Simulation summary

| formula | space group | functional | remark | ω_max(Γ) [1/cm] |
|---|---|---|---|---|
| K2H2Te | C2/c, monoclinic | DFT-PBEsol | without LO-TO splitting | 4004 |